According to GGA-PBEsol, orthorhombic ordered Ba₀.₂₅Ca₀.₇₅S (#65) (ordered, space group P1̄) has a theoretical band gap of 1.97 eV.